Simulation summary

- second transition state for Al–P bond cleavage in Al(OH)<sub>2</sub>(H<sub>2</sub>O)-PH<sub>2</sub> (AlP cluster model) by HCl in aqueous solution, 3 further explicit waters, etchant at 1 mol/L, its parts already together, a path on which the metal first binds the new group; at this point: H transfer: B3LYP-D4/C-PCM distance between the central Al and the leaving P 2.390 angstrom, absolute value of the imaginary frequency 1156 cm^-1
- third TS of the aqueous Al(OH)<sub>2</sub>(H<sub>2</sub>O)-PH<sub>2</sub> + HCl reaction (Al-P bond-breaking pathway, cluster model of AlP), 3 further explicit waters, etchant at 1 mol/L, its parts already together, a path on which the metal first binds the new group; at this point: Al-P breaks: B3LYP-D4/C-PCM distance between the central Al and the leaving P 2.990 angstrom, absolute value of the imaginary frequency 72 cm^-1